Q: What does HSE06 with spin–orbit coupling give for AlP0.75Sb0.25/In0.125Ga0.875P on a (110) AlAs0.0625P0.9375 substrate?
A: The CBO (In0.125Ga0.875P − AlP0.75Sb0.25) is 0.778 eV, the VBO (AlP0.75Sb0.25 − In0.125Ga0.875P) is 0.348 eV, the theoretical energy gap of AlP0.75Sb0.25 is 1.03 eV and the theoretical energy gap of In0.125Ga0.875P is 2.16 eV.

Q: What does HSE06 with spin–orbit coupling give for Ge0.875Sn0.125/Si0.75Ge0.25 on a (110) Ge substrate?
A: The CBO (Si0.75Ge0.25 − Ge0.875Sn0.125) is -0.117 eV, the VBO (Ge0.875Sn0.125 − Si0.75Ge0.25) is 0.694 eV, the theoretical energy gap of Ge0.875Sn0.125 is 0.266 eV and the theoretical energy gap of Si0.75Ge0.25 is 0.843 eV.

Task: estimate the HSE06 with spin–orbit coupling result for In0.1875Ga0.8125As0.25Sb0.75/In0.0625Al0.9375As0.0625Sb0.9375 on a (001) GaSb substrate.
Answer: CBO (In0.0625Al0.9375As0.0625Sb0.9375 − In0.1875Ga0.8125As0.25Sb0.75) 0.788 eV, VBO (In0.1875Ga0.8125As0.25Sb0.75 − In0.0625Al0.9375As0.0625Sb0.9375) 0.333 eV, theoretical energy gap of In0.1875Ga0.8125As0.25Sb0.75 0.313 eV and theoretical energy gap of In0.0625Al0.9375As0.0625Sb0.9375 1.43 eV

Task: estimate the a dielectric-dependent hybrid with spin–orbit coupling result for PbGeO3/NaSbO3 on a (001) La0.5Y0.5AlO3 substrate (remark: this method failed a lab check: barrier for electrons).
Answer: CBO (NaSbO3 − PbGeO3) 1.17 eV

Task: estimate the HSE06 with spin–orbit coupling result for In0.5625Ga0.4375As/In0.125Ga0.875As0.625Sb0.375 on a (001) InP substrate.
Answer: CBO (In0.125Ga0.875As0.625Sb0.375 − In0.5625Ga0.4375As) 0.322 eV, VBO (In0.5625Ga0.4375As − In0.125Ga0.875As0.625Sb0.375) -0.327 eV, theoretical energy gap of In0.5625Ga0.4375As 0.601 eV and theoretical energy gap of In0.125Ga0.875As0.625Sb0.375 0.596 eV

Task: estimate the a dielectric-dependent hybrid with spin–orbit coupling result for La0.5Bi0.5GaO3/La0.5Y0.5GaO3 on La0.5Y0.5GaO3(001) (remark: this method failed a lab check: barrier for electrons).
Answer: CBO (La0.5Y0.5GaO3 − La0.5Bi0.5GaO3) 1.18 eV

Task: estimate the HSE06 with spin–orbit coupling result for GaAs0.6875P0.3125/Zn0.75Mg0.25Se on a (110) Ge substrate (remark: this method failed a lab check: barrier for electrons).
Answer: CBO (Zn0.75Mg0.25Se − GaAs0.6875P0.3125) 0.0224 eV

Task: estimate the HSE06 with spin–orbit coupling result for In0.3125Ga0.6875As0.75P0.25/In0.4375Al0.5625P on GaAs(001).
Answer: CBO (In0.4375Al0.5625P − In0.3125Ga0.6875As0.75P0.25) 0.227 eV, VBO (In0.3125Ga0.6875As0.75P0.25 − In0.4375Al0.5625P) 0.788 eV, theoretical energy gap of In0.3125Ga0.6875As0.75P0.25 1.16 eV and theoretical energy gap of In0.4375Al0.5625P 2.18 eV

Task: estimate the HSE06 with spin–orbit coupling result for ZnO/Cd0.125Zn0.875O on a (10−10) ZnO substrate.
Answer: CBO (Cd0.125Zn0.875O − ZnO) -0.275 eV, theoretical energy gap of ZnO 2.47 eV and theoretical energy gap of Cd0.125Zn0.875O 2.15 eV

Task: estimate the HSE06 with spin–orbit coupling result for Zn0.4375Cd0.5625Se/Cd0.3125Mg0.6875S0.0625Se0.9375 on Zn0.3125Cd0.6875Se(001).
Answer: CBO (Cd0.3125Mg0.6875S0.0625Se0.9375 − Zn0.4375Cd0.5625Se) 0.554 eV, VBO (Zn0.4375Cd0.5625Se − Cd0.3125Mg0.6875S0.0625Se0.9375) 0.526 eV, theoretical energy gap of Zn0.4375Cd0.5625Se 1.64 eV and theoretical energy gap of Cd0.3125Mg0.6875S0.0625Se0.9375 2.72 eV

Q: What does HSE06 with spin–orbit coupling give for AlN/In0.125Al0.875N on a (10−10) In0.125Al0.875N substrate?
A: The CBO (In0.125Al0.875N − AlN) is -0.710 eV, the theoretical energy gap of AlN is 5.45 eV and the theoretical energy gap of In0.125Al0.875N is 4.41 eV.

Q: What does HSE06 with spin–orbit coupling give for In0.8125Al0.125Ga0.0625As/In0.625Al0.375As on a (001) In0.875Al0.125As substrate?
A: The CBO (In0.625Al0.375As − In0.8125Al0.125Ga0.0625As) is 0.316 eV, the VBO (In0.8125Al0.125Ga0.0625As − In0.625Al0.375As) is 0.0721 eV, the theoretical energy gap of In0.8125Al0.125Ga0.0625As is 0.559 eV and the theoretical energy gap of In0.625Al0.375As is 0.947 eV.